Simulation summary

formula & case & functional & remark & Bader charge of Al (ground state) [e] & Bader charge of Al (with the core hole, counting its charge) [e] \\
\hline
bare α-Al2O3 (0001) substrate & surface Al atom (bonded to 5 O; 1.5 Å below the adsorbate-free surface's top heavy atom) beside intact adsorbed SiHCl3, coverage 0.73 per nm² & r2SCAN on r2SCAN+rVV10 geometries & at best metastable, as a reacted form is lower; a bond of the surface opens & 2.50 & 2.96 \\